Simulation summary

crystal, symmetry, case, method, remark, result
neutral hydrolysis of the Hf–N bond of Hf(OH)3-NH2 (a model cluster for the oxidized hafnium nitride surface) in water, -, "3 further explicit waters, in pure water, hydrolysis", ωB97M-V/C-PCM//B3LYP-D4, this method missed its lab check; includes the metal's uptake of water; the metal may hold too few waters, "Gibbs energy of the reactant complex relative to the separated reactants (25 °C) -139.5 kJ/mol; Gibbs energy of the transition state relative to the separated reactants (Hf-N breaks, 25 °C) -89.5 kJ/mol; Gibbs energy of the product complex relative to the separated reactants (25 °C) -121.0 kJ/mol"
the first transition state in the aqueous cleavage of the Ta-O bond of TaO(OH)2-OTaO(OH)2 (a cluster model of Ta2O5) by HF2⁻, -, "4 further explicit waters, etchant at 1 mol/L, a path on which the metal first binds the new group; at this point: Ta-F forms", ωB97M-V/SMD//B3LYP-D4, -, Ta-O Wiberg bond order (bond to the leaving group) 0.74; intrinsic atomic orbital charge on the central Ta 1.94 e; intrinsic atomic orbital charge on the leaving O -0.81 e; Ta-F Wiberg bond order (forming bond) 0.03
breaking of the Si–N bond in the SiCN model compound Si(CH2SiH3)(OH)2-NHSiH3 by HF combined with HCl under aqueous conditions, -, "3 further explicit waters, etchant at 1 mol/L, its parts already together, associative path", ωB97M-V/SMD//B3LYP-D4, this method missed its lab check; ωB97M-V's Si-N barriers are far below those from measured etch rates, gas-phase electronic part of the Gibbs energy barrier at 25 °C 22.7 kJ/mol; continuum solvation part of the Gibbs energy barrier at 25 °C 0.3 kJ/mol; zero-point part of the Gibbs energy barrier at 25 °C -2.3 kJ/mol; thermal enthalpy part of the Gibbs energy barrier at 25 °C -1.3 kJ/mol; entropic (-TΔS) part of the Gibbs energy barrier at 25 °C 3.3 kJ/mol
Si2H6 adsorbed on Mo(321) precovered with 7.2 Cl per nm², -, 1.11 nm² cell, rev-vdW-DF2, "this method missed its lab check on clean surfaces; the layer rearranges into a higher form than its reference, and a lower one may exist; an adsorbed state may be short-lived; it may split as it lands", adsorption energy (negative if bound) -0.98 eV; change in adsorption energy from the clean surface (positive if weaker) 1.78 eV
otherwise Cl-terminated Si(001)-2×1, -, "band of the Si-Cl stretch of Cl bonded to Si (one mode per cell) at the reacting site after the step SiHCl3(g) → SiHCl2* + Cl* (at the two atoms of one dimer (bare Si and bare Si)), 2.4 nm² cell", rev-vdW-DF2, the product may have lower forms, harmonic wavenumber 513 cm-1
amorphous In2O3, -, "O atom (bonded to 4 In at 2.17 to 2.32 Å), defect-free, quenched sample 5", r²SCAN, such values missed their lab check; a learned potential made the glass, quadrupole coupling C_Q of ¹⁷O 1.88 MHz; field-gradient asymmetry η 0.55
"thermal ALD of Rh from Rh(MeCp)(1,3-chd) and O3 (precursor first) on Rh(111)", -, "doses: 10 Pa for 2 s then 100 Pa for 10 s, with 5 s purges, chd: 1,3-cyclohexadiene", a mean-field microkinetic model on r²SCAN+rVV10//rev-vdW-DF2 (worse than guessing on published processes), "this model missed its lab check; the model has no sink for the precursor's carbon, so any that stays limits growth; the slab's lower magnetic state isn't used", lowest temperature of the ALD window (scanned from 50 to 400 °C) 225 °C
indium gallium zinc oxide (InGaZnO4), P2/m, "Zn-W pair (ZnGa–WIn), Ga and Zn ordered in rows, charge 0, spin 1, on the In site with 6 O at a mean 2.19 Å, about Cs symmetry, nucleus: O with 1 Zn at 2.02 Å, 1 W at 2.03 Å and 2 In at 2.21 to 2.23 Å, 2.03 Å from the atom with the most spin, mean of 2 alike", DD-PBE0 on HSE06 geometries, sensitive to the k-mesh, isotropic ¹⁷O hyperfine coupling a -1.97 MHz; axial ¹⁷O hyperfine coupling b (A∥ = a + 2b) -2.43 MHz; quadrupole coupling eQVzz/h of ¹⁷O 0.89 MHz; net spin on the atom (in its Voronoi cell) 0.047 electrons
"SiO2(101) (α-cristobalite, 4.9 single silanols/nm²)", -, "band of the Si-O stretch of OH bonded to Si (one mode per cell) at the reacting site after the step O-H* + GaMe3 → O-GaMe2* + CH4, 1.6 nm² cell", rev-vdW-DF2, such values missed their lab check in r2SCAN+rVV10; the product may have lower forms, harmonic wavenumber 890 cm-1
Cu, Fm-3m, "cleavage through a sheet of Ag on Cu sites in the (111) plane, 18.09 Ag per nm² or 1 per primitive cell of the plane, neutral cell, cut between atomic planes 2.06 Å apart", PBEsol on rescaled r²SCAN geometries, not checked against measurements, "change in the rigid work of separation per Ag atom (from the pure crystal's) -0.34 eV; peak traction (in rigid separation, estimated at r2SCAN's peak opening) 16.8 GPa; relative change in the peak traction (from the pure crystal's, estimated at r2SCAN's peak opening) -28.9 %"
β-Si3N4, -, "H-O pair (H(i)–O(N)), on the N site with 3 Si neighbours at a mean 1.73 Å, net spin 0 μB at charge +2 and 1 μB at charge +1", HISS + one-dimensional multiphonon theory with HSE06 coupling, "one charge is never the lowest (negative U); the pair isn't bound at some charges; the carrier changes its orbital on the way; from an extrapolated curve; near or past the s-wave limit, so it only shows fast capture; such values missed their lab check badly, and real capture can be far faster", direct multiphonon capture cross-section at 300 K (electron capture at charge +2) 6.2e-14 cm²
the aqueous cleavage of the Si-Si bond of SiF3-SiH2OH (a cluster model of silicon) by water, -, "3 further explicit waters, in pure water, associative path", ωB97M-V/C-PCM//B3LYP-D4, this method missed its lab check, Gibbs energy of the product complex relative to the separated reactants (25 °C) -106.9 kJ/mol
amorphous indium gallium zinc oxide with an atomic ratio of In:Ga:Zn = 3:1:1, -, "In atom (bonded to 4 O; to 5 O without the defect; 2.25 Å from the defect) at an O vacancy with one H 2.7 Å away (charge -1; as H on metal; the missing O was bonded to 4 In; the metals nearest to the vacant site are In at 1.9 Å, In at 2.3 Å, In at 2.6 Å, In at 2.7 Å and In at 2.8 Å)", r²SCAN, "not checked against measurements; a learned potential made the glass; it may ionize in a larger cell; metals trap two of the electrons, and in HSE06 such forms are almost never as stable as charge +1; without the cell's charged background, about 0.2 eV higher per unit of positive charge; with the core hole its sign may differ", initial-state In 1s binding-energy shift (relative to its element's mean in the defect-free film) -0.04 eV; initial-state In 1s binding-energy shift (relative to the same atom without the defect) 0.40 eV
tungsten silicide (WSi2), I4/mmm, Ge atom occupying a Si lattice site (GeSi), r²SCAN, -, Bader charge of Ge -0.19 e; magnetic moment of Ge 0 μB; relaxation volume 2.4 Å³; shortest Ge-Si distance 2.61 Å; shortest Ge-W distance 2.62 Å
monoclinic HfO2, P21/c, "Ti on Hf's site next to interstitial N, net spin 0 μB at charge -1 and 1 μB at charge -2, in a metastable form at charge -1", HSE, "one charge is never the lowest (negative U); such barriers missed their lab check, and real ones can be far lower", classical capture barrier from the configuration-coordinate curves (electron capture at charge -1) 0.14 eV; Marcus capture barrier (electron capture at charge -1) 0.15 eV
Co, P63/mmc, "in shear on (0001) along [1-100], other stresses relaxed", GGA-PBEsol, -, true shear stress (at 14% shear strain) 4.11 GPa